Simulation summary

1. amorphous InGaZnO4 of low density (5.24 g/cm³), O atom (bonded to 1 In and 2 Ga; 3.11 Å from the defect) (the lower in coupling of 2 such) at an O vacancy (charge 0; the missing O was bonded to 2 In and 1 Ga; nearest metals In at 2.4 Å, In at 2.5 Å, Ga at 3.1 Å, Ga at 3.4 Å and In at 3.5 Å): HSE06 on r2SCAN geometries (remark: such values missed their lab check; a learned potential made the glass) ¹⁷O quadrupole coupling constant (C_Q) 5.09 MHz